Q: What does r2SCAN give for hexagonal HfZrAl [P6_3/mmc, No. 194]?
A: The elastic-constant Debye temperature T_D is 338.2 K.

Q: What does optPBE-vdW give for monoclinic Ti12Fe3Co [C2/m, No. 12] (remark: doubtful: it includes the strain energy of another functional's geometry)?
A: The enthalpy of formation is -0.20 eV/atom.

Q: What does TASK give for a (100)-oriented surface of tetragonal BeZn3Se4 [I-42m, No. 121] (slab thickness = 13.8 Å)?
A: The computed minimum direct band gap is 2.150 eV.

Task: estimate the r2SCAN result for Ru substituting for Ga in InGaS3 [P61] (1 in 6).
Answer: cell parameter a 6.795 Å, unit-cell parameter c 17.92 Å, average of the 4 shortest interatomic distances from the doping site 2.306 Å and ΔV/V (per-atom volumes) -0.735 %

Q: What does PBEsol give for a Ta substitutional on Ti (site 3 of 3) in monoclinic Ti3PtSi4 [Pm, No. 6] (on 1 of 12 sublattice sites)?
A: The electronic density of states near the Fermi level (within about 0.4 eV) is 0.614 states/eV per atom.

Task: estimate the r2SCAN result for a Pb substitutional on Au in hexagonal NaAuTe [P6_3/mmc, No. 194] (on 1 of 8 sublattice sites) (remark: doubtful).
Answer: ΔE_sub 1.14 eV

Task: estimate the r2SCAN result for a Co substitutional on Mn in rhombohedral LaMnAl3 [R-3m, No. 166] (on 1 of 7 sublattice sites).
Answer: electronic density of states near the Fermi level (within about 0.4 eV) 0.333 states/eV per atom

Q: What does HISS give for a Si substitutional on Al in orthorhombic Ag5Al [Pmmn, No. 59] (on 1 of 4 sublattice sites)?
A: The electronic density of states near the Fermi level (within about 0.4 eV) is 0.237 states/eV per atom.

Q: What does r2SCAN give for a neutral Sb-on-Bi antisite defect in tetragonal Ca4Bi2Sb [I-42d, No. 122] (simulation box of 28 atoms)?
A: The mean outward relaxation of the nearest neighbours around the defect is -0.043 Å and the maximum host-atom displacement is 0.053 Å.

Task: estimate the r2SCAN+SOC result for the (001) surface of TaNbC2 [I41/amd] (4.4 Å film).
Answer: electronic density of states near the Fermi level (within about 0.2 eV) 0.344 states/eV per atom

Task: estimate the LDA (VWN) result for hexagonal Ru2B3 [P6_3/mmc, No. 194].
Answer: electronic density of states near the Fermi level (within about 0.4 eV) 0.213 states/eV per atom

Task: estimate the PBEsol result for tetragonal SrMgPt2Sn [I-4m2, No. 119].
Answer: bulk elastic modulus 91 GPa

Q: What does r2SCAN+rVV10 give for rhombohedral Co3Al4 [R-3m, No. 166]?
A: The enthalpy of formation is -0.40 eV/atom.

Q: What does r2SCAN give for the (10-10) surface of AuCu3Sn4 [P-3m1] (3.6 Å film)?
A: The E_vac − E_F is 4.48 eV.

Task: estimate the r2SCAN+D3(BJ)-ATM result for a neutral H interstitial in Zr5Ge4 [P63/mcm] (36-atom cell, Zr-rich).
Answer: E_form -0.02 eV

Q: What does LDA give for cubic Be3HgS4 [P-43m, No. 215]?
A: The harmonic average of the effective mass of holes over crystal directions is 0.531 m_0.

Task: estimate the PBEsol+DMFT result for MAX-phase Ti2GaC.
Answer: largest paramagnetic-state d-shell local moment at long times 0.092 Bohr magnetons and largest unscreened (instantaneous) d-shell local moment 1.554 Bohr magnetons

Q: What does HSE06 give for a Si substitutional on Pt in tetragonal PtMn [P4/mmm, No. 123] (on 1 of 16 sublattice sites) (remark: doubtful: the run may have ended in a false, metastable or unconverged electronic or spin state)?
A: The electronic density of states near the Fermi level (within about 0.4 eV) is 0.270 states/eV per atom and the largest atomic spin magnetic moment is 4.239 Bohr magnetons.

Task: estimate the HISS result for a sheet of GaAl3N3Sb (remark: doubtful).
Answer: electronic density of states near the Fermi level (within about 0.4 eV) 0.083 states/eV per atom

Q: What does rev-vdW-DF2 give for an atomically thin sheet of monoclinic HgIrCl6 [C2, No. 5] (1L)?
A: The energy of cleavage is 0.22 J/m2.

Task: estimate the r2SCAN result for a neutral Sn vacancy in SrRhSn [P4/nmm] (24-atom cell).
Answer: mean outward relaxation of the nearest neighbours around the defect 0.065 Å and maximum host-atom displacement 0.203 Å

Q: What does r2SCAN+SOC give for a Hf substitutional on Sc in rhombohedral Sc3C2 [R-3c, No. 167] (on 1 of 18 sublattice sites) (remark: doubtful: it includes the strain energy of another functional's geometry)?
A: The ΔE_sub is -0.21 eV.

Q: What does PBEsol give for a (100)-oriented surface of tetragonal Cs2TeCl4Br2 [I4/mmm, No. 139] (slab thickness = 11.3 Å)?
A: The surface formation energy is 0.08 J/m2.

Q: What does r2SCAN give for a (10-10)-oriented surface of trigonal Sc2Zn2O5 [P-3m1, No. 164] (slab thickness = 5.5 Å)?
A: The surface formation energy is 0.91 J/m2.